| Formula | Space group | System | Functional | Remark | Result |
|---|---|---|---|---|---|
| cyclo[CH(SiH)CHCHCHCH](ads) → Cp(ads) + SiH(ads) on the Si-terminated (111) surface of C54-TiSi2 | - | - | RPBE//rev-vdW-DF2 | - | activation barrier from the adsorbed reactant 0.67 eV |
| InF3(01-12) | - | reaction In(acac)2* + F* → In vacancy + InF(acac)2(g) at a top In atom (originally bonded to 6 F), surface area of 1.17 nm² per cell | rev-vdW-DF2//r2SCAN+rVV10 | not checked against measurements; a state may be metastable; crowded by its periodic images | desorption energy of the etch product 3.43 eV |
| gas-phase reaction ZrMeCl3 → ZrCl3 + Me | - | - | a collision-limit estimate on ωB97M(2)//PBE0-D3(BJ) | not checked against measurements | log10 of an upper bound on the high-pressure rate constant in s⁻¹ (200 °C) -14.6; log10 of an upper bound on the high-pressure rate constant in s⁻¹ (300 °C) -9.0; log10 of an upper bound on the high-pressure rate constant in s⁻¹ (400 °C) -5.1 |
| α-Al2O3 | R-3c | phosphorus-for-oxygen substitution, charge -1, atom: P with 4 Al at 2.09 to 2.16 Å, part of the defect | DFT-r2SCAN | - | Bader charge of P (ground state) -2.13 e |
| InGaZnO4 | P2/m | zinc monovacancy, no cation disorder, net spin moment per supercell 1 μB in charge state +1 and 0 μB in charge state 0 | DD-r2SCAN | one charge is never the lowest (negative U) | mass-weighted displacement ΔQ between the charge states (+1/0) 3.30 amu^½ Å; largest displacement of an atom between the charge states (+1/0) 0.29 Å |
| diffusion of the Mo vacancy along the (211) twin boundary in C11b MoSi2 | - | - | DFT-PBEsol | not checked against measurements | segregation energy from the same defect in bulk MoSi2 (negative if bound) -0.58 eV |
| TaCl3 adsorbed on Al-terminated Al3Ta(110) | - | - | optB88-vdW//rev-vdW-DF2 | the same calculation in rev-vdW-DF2 missed its lab check | adsorption energy (negative if bound) -3.91 eV; formation energy (against Ta(s), HCl(g) and H2(g)) -4.10 eV |
| fragmentation Ta(NH)I2(a) → TaI2(a) + NH(a) on (10-11)-oriented ε-TaN with nitrogen termination | - | - | RPBE//rev-vdW-DF2 | this method puts whole depositions too far uphill | reaction energy (each species adsorbed separately) 0.61 eV |
| C6* chain scission to 2 CCC* on Rh(211) | - | chain-C6: a chain of bare carbon atoms | harmonic transition-state theory on optB88-vdW//rev-vdW-DF2 | the same calculation in rev-vdW-DF2 missed its lab check on barriers | log10 of the forward rate constant in s⁻¹ (200 °C) -0.8; log10 of the forward rate constant in s⁻¹ (300 °C) 1.8; log10 of the forward rate constant in s⁻¹ (400 °C) 3.6; log10 of the backward rate constant in s⁻¹ (300 °C, per site at unit coverages) 0.5 |
| gaseous BH3(NCMe) | - | name: (acetonitrile)trihydridoboron | ωB97M-V//ωB97X-D3(BJ) | - | change in the cation's energy on relaxing from the neutral's geometry -1.39 eV |
| reaction RhH(CO)(g) + e⁻ → RhH⁻(g) + CO(g) | - | - | ωB97M-V//ωB97X-D3(BJ) | not checked against measurements | thermochemical threshold energy at 0 K 1.02 eV |
| elementary step Al(CH3)2Cl2* → Al(CH3)2Cl* + Cl* at the Al/Rh-terminated (110) surface of RhAl | - | - | rev-vdW-DF2 | this method puts whole depositions too far uphill | reaction energy (each species adsorbed separately) -0.44 eV |